DFT results

Q: What does DFT (r2SCAN) give for BaCuGaPd (space group R3m) (biaxially strained by -1.5% in the (0001) plane)?
A: The D(E) averaged from about 0.2 eV below to about 0.2 eV above E_F is 0.593 states/eV per atom, the average Fermi velocity is 5.436 10⁵ m/s and the mean biaxial stress (tension positive) is -2.275 GPa.

Q: What does DFT (LDA) give for P₃SiZr₂ (space group P4̄m2)?
A: The D(E) averaged from about 0.2 eV below to about 0.2 eV above E_F is 0.266 states/eV per atom.

Q: What does DFT (r2SCAN) give for CN₃Ru₂Ta₂ (space group Pmm2)?
A: The D(E) averaged from about 0.2 eV below to about 0.2 eV above E_F is 0.456 states/eV per atom.

Q: What does DFT (r2SCAN) give for Al₅N₂P₂Sb (space group R3m) (under uniaxial strain of +0.75% in the [112̄0] direction) (remark: doubtful)?
A: The D(E) averaged from about 0.2 eV below to about 0.2 eV above E_F is 0.178 states/eV per atom.

Task: estimate the SG4 result for Pt6CuSb (space group Fm-3m) (remark: doubtful: the average over energy may be far from the value at the Fermi level itself, and can even change the other way).
Answer: D(E) averaged from about 0.2 eV below to about 0.2 eV above E_F 0.725 states/eV per atom

Task: estimate the r2SCAN+SOC result for NTaV₃ (space group Pm3̄m).
Answer: D(E) averaged from about 0.2 eV below to about 0.2 eV above E_F 1.028 states/eV per atom

Task: estimate the MS-B86bl result for CoFeSiTi (space group F4̄3m).
Answer: D(E) averaged from about 0.2 eV below to about 0.2 eV above E_F 0.431 states/eV per atom, average Fermi velocity 2.623 10⁵ m/s, spin polarization around the Fermi energy 100 % and largest local spin magnetic moment μ_spin 0.693 μ_B

Task: estimate the N12 result for P₂Sc₃Se₂ (space group C2/m).
Answer: D(E) averaged from about 0.2 eV below to about 0.2 eV above E_F 0.388 states/eV per atom